Calculated properties

Compound & Symmetry & System & Method & Net spin on all the Hf atoms [electrons] & Net spin on all the Nb atoms [electrons] & Net spin on all the O atoms [electrons] & Net spin on all the Sr atoms [electrons] \\
\hline
monoclinic HfO2 & P21/c & Nb on Hf's site next to Sr on Hf's site, charge -2, spin 1/2, about C1 symmetry & DD-PBE0 on HSE06 geometries & 0.05 & 0.75 & 0.20 & 0.00 \\